Crystal	Space group	Theory	Bulk modulus B$_0$ [GPa]
YSc$_3$Pt$_4$Bi$_4$	P$\bar{4}$3m	r²SCAN	106
In$_2$PAs	P3m1	GFN1-xTB (tight binding)	61
ZnSnAs$_2$	P3m1	PBE	50
Al5AsP2Sb2	P1	MACE-MPA-0 (machine-learned potential)	73